DFT results

Q: What does MACE-MPA-0 (machine-learned potential) give for LaCrGe2 (Cmcm, No. 63)?
A: The cell volume per atom is 22 A^3/atom.

Q: What does DFT-r2SCAN give for Co2AgAu (P-6m2) (+2.25% uniaxial strain along [1-100])?
A: The magnetization M is 0.9 μB/atom.

Task: estimate the DFT-PBEsol result for Pb2SnRuO6 (P4/mmm).
Answer: spin polarisation in the vicinity of the Fermi level 10.79 %

Task: estimate the r²SCAN+D3(BJ) result for BTaO4 (I41/amd).
Answer: min. optical phonon freq. at Γ (imag. as negative) 157.4 cm-1, average high-frequency dielectric constant 4.775, orientationally averaged refractive index in the long-wavelength limit 2.185 and optical anisotropy Δn (ne − no) 0.003

Task: estimate the DFT-PBEsol result for NaBiS2 (R-3m) (at 3 GPa).
Answer: min. optical phonon freq. at Γ (imag. as negative) 103.3 cm-1 and average high-frequency dielectric constant 8.822

Task: estimate the PBE+D3(BJ) result for BiSe (Fm-3m).
Answer: enthalpy of formation -0.2 eV per atom
When BiSe (P-3m1) is measured, the formation enthalpy is -0.249 eV/atom (298.15 K, direct synthesis calorimetry).

Q: What does DFT-PBEsol give for PbSi3CGe3 (Pmm2, No. 25) (under biaxial strain of +1% in the (100) plane)?
A: The electronic DOS in a window of about ±0.2 eV centered on the Fermi energy is 0.208 states/eV per atom, the strain energy is 2.067 meV/atom and the ⟨σ∥⟩ (tension positive) is 1.661 GPa.

Task: estimate the DFT-PBE result for BaSrHf2O6 (P4/mmm, No. 123) (biaxially strained by +2% in the (001) plane, cell otherwise fixed).
Answer: average nearest-neighbor distance 2.283 Å, shortest O–neighbor distance in the first coordination shell 2.066 Å and distance from oxygen to the furthest atom in its first coordination sphere 2.134 Å